Computed values

We ran AM05 on HgCd3Sb4As2P2 [#8] and found that its ΔEf is 0.12 eV atom⁻¹.
When TlNaCdO2 [C2/m] is calculated with r2SCAN, the ΔEf is -1.05 eV atom⁻¹.
We ran r2SCAN on Ag2GeS3 [#9] and found that its ΔEf is -0.31 eV atom⁻¹. When Ag2GeS3 (Cmc21) is measured, the formation enthalpy is -198 kJ/mol, or -0.342 eV/atom (298 K, EMF).
We ran HSE06 on the strontium platinum magnesium silicide SrPtMg2Si [#107] (remark: doubtful: it includes the strain energy of another functional's geometry) and found that its ΔEf is -0.64 eV atom⁻¹.
When the Ca-Mg-Al compound CaMg2Al2 [#139] is calculated with TM, the ΔEf is -0.06 eV atom⁻¹.
We ran PET-OMAD-S (machine-learned potential) on the Mo-Pd-Ir compound Mo2Pd5Ir [#38] and found that its ΔEf is -0.06 eV atom⁻¹.
We ran LDA on the aluminum phosphide AlP [#136] and found that its ΔEf is -0.54 eV atom⁻¹. In the lab, AlP (F-43m) shows a formation enthalpy of -166.5 kJ/mol (single crystal, 298 K).
When the barium strontium antimonide BaSr2Sb2 [#164] is calculated with PET-OMAD-S (machine-learned potential), the ΔEf is -1.04 eV atom⁻¹.
We ran rVV10 on the Cr-Co-Ni compound CrCo2Ni2 [#12] (remark: doubtful: it includes the strain energy of another functional's geometry) and found that its ΔEf is 0.05 eV atom⁻¹.
We ran PET-OMat-S+D3(BJ) (machine-learned potential) on As4Se3Te3 [Cm] and found that its ΔEf is -0.08 eV atom⁻¹.
We ran LDA on the K-Li-Be-Bi compound KLiBe2Bi2 [#164] (remark: doubtful: it includes the strain energy of another functional's geometry) and found that its ΔEf is -0.11 eV atom⁻¹.
We ran OFR2 on the W-Mo-Rh compound WMoRh2 [#65] and found that its ΔEf is -0.17 eV atom⁻¹.
When Al4Ca2SeS7 [#6] is calculated with PET-OMAD-S (machine-learned potential), the ΔEf is -1.39 eV atom⁻¹.
We ran MACE-MPA-0 (machine-learned potential) on D022 Ni3Mo and found that its ΔEf is -0.07 eV atom⁻¹.
We ran HSE06 on Ba2Ca2SiGeO8 [Pm] and found that its ΔEf is -2.81 eV atom⁻¹.
When Cu6S2Se [I4/mmm] is calculated with RPA@r2SCAN, the ΔEf is -0.20 eV atom⁻¹.